Calculated properties

| Compound | Space group | Method | Result |
|---|---|---|---|
| LaMg₅Pt₂ | Immm, #71 | r²SCAN | mean Bader basin volume (La) 24.8 Å³; mean Bader basin volume (Mg) 10.1 Å³; mean Bader basin volume (Pt) 49.4 Å³ |
| BaCoNb₂O₈ | P1̄, #2 | r2SCAN+U | mean Bader basin volume (Ba) 26.1 Å³; mean Bader basin volume (Co) 6.6 Å³; mean Bader basin volume (Nb) 10.1 Å³; mean Bader basin volume (O) 15.3 Å³ |
| Ca₃Mo₂Si₄O₁₄ | C2/c, #15 | r2SCAN+U | mean Bader basin volume (Ca) 12.3 Å³; mean Bader basin volume (Mo) 12.4 Å³; mean Bader basin volume (Si) 2.8 Å³; mean Bader basin volume (O) 14.8 Å³ |
| vanadium sesquisulfide | P2₁/c, #14 | r²SCAN | mean Bader basin volume (V) 9.4 Å³; mean Bader basin volume (S) 22.4 Å³ |
| Y₄Rh₂Zn | P4/mmm, #123 | r²SCAN | mean Bader basin volume (Y) 17.6 Å³; mean Bader basin volume (Rh) 35.5 Å³; mean Bader basin volume (Zn) 21.8 Å³ |
| Cs2AcNp2O7 | P21 | r2SCAN+U | mean Bader basin volume (Cs) 34.8 Å³; mean Bader basin volume (Ac) 21.4 Å³; mean Bader basin volume (Np) 16.2 Å³; mean Bader basin volume (O) 15.4 Å³ |
| C₁₂H₈Br₂GeN₂ | C2/c, #15 | r2SCAN+rVV10 | mean Bader basin volume (N) 12.3 Å³; mean Bader basin volume (H) 5.8 Å³; mean Bader basin volume (Ge) 19.2 Å³; mean Bader basin volume (C) 10.2 Å³; mean Bader basin volume (Br) 39.5 Å³ |
| C₁₁H₁₁N₃S₂ | P1̄, #2 | r2SCAN+rVV10 | mean Bader basin volume (C) 9.5 Å³; mean Bader basin volume (H) 6.7 Å³; mean Bader basin volume (N) 12.2 Å³; mean Bader basin volume (S) 28.0 Å³ |